First-principles data

[r2SCAN molecular dynamics] OH-covered amorphous HfO2 (6.7 nm⁻²) whose OH was then replaced by F at 1.7 nm⁻², recoil ejection of HfF from the surface, surface-normal impulse toward the vacuum on all of HfF, linked to the slab by 5 Hf–O bonds, its Hf located 3.22 Å below the uppermost atom, 1.19 nm² cell at 0 K (remark: not checked against measurements; may be off, as the trajectory didn't conserve energy well; a learned potential made the glass): residual outward E_trans of escaped HfFO(OH) (est., E_recoil = 17.91 eV) = 2.11 eV